| Crystal | Symmetry | Theory | Result |
|---|---|---|---|
| NaKRb4Sb2 | P-6m2 | HLE17 | harmonic average of the effective mass of holes over crystal directions 1.774 m0 |
| Ti2Zn3Al3 | Pmmm | DFT-PBEsol | DOS near E_F (about ±0.2 eV) 0.367 states/eV per atom |